Computed values

[PET-OMat-S (machine-learned potential)] AlFe2Mn (I4/mmm, no. 139): V/N = 11.5 Å³/atom